| Formula | Space group | Method | Remark | net magnetic moment μ [μB per atom] |
|---|---|---|---|---|
| Pd4Bi | I4/m | PBE | - | 0.0 |
| K2S3 | Cmc21 | r²SCAN | - | 0.0 |
| Cu2Pd3F10 | P21/c | r²SCANh | - | 0.1 |
| ScNbCo4 | F-43m | PBEsol | - | 0.0 |
| ScHoNa2O4 | P2/m | optB86b-vdW | 4f moments left out | 0.0 |
| GaMgSc | P4/nmm | r²SCAN | - | 0.1 |
| K2CaHfSe4 | P2/c | r²SCAN+rVV10 | - | 0.0 |
| BiTeClO2(TeO3) | Cm | r²SCAN+rVV10 | - | 0.0 |